With LAK on r2SCAN geometries, we obtain for a Zn atom (with a share of the trapped electrons; neighbours O at 1.97, 2.09 and 2.12 Å; nearest metal In at 2.55 Å; 4.7 Å from the defect) at interstitial H (charge -1; as a hydroxyl; nearest metals In at 2.6 Å, Zn at 2.7 Å, In at 2.7 Å, Zn at 2.9 Å and Zn at 2.9 Å) in indium zinc oxide (amorphous, 1 In per 3 Zn) (remark: such values missed their lab check; a learned potential made the glass; it may ionize in a larger cell; metals trap two of the electrons, and in HSE06 such forms are almost never as stable as charge +1; includes a lasting rearrangement of the glass) a quadrupole coupling C_Q of ⁶⁷Zn of 27.8 MHz and a field-gradient asymmetry η of 0.71.